r²SCAN gives ordered Hf0.75Ti0.25Fe2 (No. 160) (remark: doubtful) a formation energy from the elements of -0.25 eV per atom. r2SCAN+D3(BJ) gives pyrite-type MgSe2 a formation energy from the elements of -1.02 eV per atom. PBEsol predicts that CoO2S2Sr2Zn (No. 156) has a formation energy from the elements of -1.69 eV per atom. HSE06 gives ZnAl4As4Se (R3m) a formation energy from the elements of -0.67 eV per atom. HSE06 predicts that ordered NaPt2Se0.5S2.5 (No. 8) has a formation energy from the elements of -0.75 eV per atom. HSE06 predicts that SnBi2PbO6 (R3) (remark: doubtful: it includes the strain energy of another functional's geometry) has a formation energy from the elements of -1.22 eV per atom. r²SCAN gives Au3Cr5 (No. 123) (remark: doubtful: it relaxed to a cell whose proportions differ from the given one's by over 8%) a formation energy from the elements of 0.06 eV per atom. PBEsol gives SiTe3Y (No. 162) (remark: doubtful: it includes the strain energy of another functional's geometry) a formation energy from the elements of -0.75 eV per atom. GAM gives La2Cr2C3 (C2/m) a formation energy from the elements of 0.33 eV per atom. PET-OMat-S (machine-learned potential) predicts that MoSe2Ta2Te4 (No. 156) (remark: doubtful: it includes the strain energy of another functional's geometry) has a formation energy from the elements of -0.39 eV per atom. PET-OMAD-S (machine-learned potential) gives IrTi2 (No. 140) a formation energy from the elements of -0.56 eV per atom. PET-OMat-S (machine-learned potential) predicts that Co4Pd5PtNi2 (P1) (P1 order with 25% unlike pairs) has a formation energy from the elements of 0.03 eV per atom. LDA predicts that Ca4Te3S (Pm-3m) (remark: doubtful: it includes the strain energy of another functional's geometry) has a formation energy from the elements of -1.76 eV per atom. PET-OMat-S (machine-learned potential) predicts that Mo2FePt9 (P4/mmm) has a formation energy from the elements of -0.19 eV per atom. PBEsol predicts that S7SeSnZn7 (No. 156) has a formation energy from the elements of -0.70 eV per atom. mBEEF gives CoSc6Se2 (No. 189) a formation energy from the elements of -0.78 eV per atom. WC gives HgCdSeTe (P3m1) (remark: doubtful: it includes the strain energy of another functional's geometry) a formation energy from the elements of -0.29 eV per atom. RPA@r2SCAN predicts that C2HfPb2V3 (No. 156) has a formation energy from the elements of -0.32 eV per atom. SevenNet-0 (machine-learned potential) predicts that W2CoCuAl4 (R-3m) has a formation energy from the elements of -0.09 eV per atom. LAK gives SiGe3 (P3m1) (remark: doubtful: it includes the strain energy of another functional's geometry) a formation energy from the elements of 0.04 eV per atom. HSE06 gives Mg4YSe5 (I4/mmm) (remark: doubtful: it includes the strain energy of another functional's geometry) a formation energy from the elements of -1.47 eV per atom. MACE-MPA-0+D3(BJ) (machine-learned potential) gives AgAuB2O4 (No. 5) a formation energy from the elements of -1.47 eV per atom. r²SCAN predicts that K2CoF6 (Fm-3m) has a formation energy from the elements of -2.48 eV per atom. MACE-MPA-0 (machine-learned potential) gives ordered SnS0.25Se0.75 (No. 12) a formation energy from the elements of -0.43 eV per atom. r²SCAN predicts that Fe2Ir5Si (No. 55) (remark: not the ground state) has a formation energy from the elements of -0.25 eV per atom. SCAN gives CoCu3Al6 (P3m1) (remark: doubtful: it includes the strain energy of another functional's geometry) a formation energy from the elements of -0.39 eV per atom. r2SCAN+D3(BJ) predicts that Se6V2Zr (No. 162) has a formation energy from the elements of -1.03 eV per atom. PBEsol gives MnN2Si (No. 194) (remark: not the ground state) a formation energy from the elements of -0.25 eV per atom. BEEF-vdW gives NbRh3 (No. 194) a formation energy from the elements of -0.52 eV per atom. LDA gives S2Ti (No. 205) (remark: doubtful: it includes the strain energy of another functional's geometry) a formation energy from the elements of -1.18 eV per atom. Experimentally, S2Ti (hexagonal, P-3m1) has a formation enthalpy of -1.406 eV/atom (298 K). MS2 predicts that YWAs3 (P21/m) (remark: doubtful: it includes the strain energy of another functional's geometry) has a formation energy from the elements of -0.13 eV per atom. SevenNet-l3i5 (machine-learned potential) predicts that Rb3CrSe4 (I-43m) has a formation energy from the elements of -0.84 eV per atom.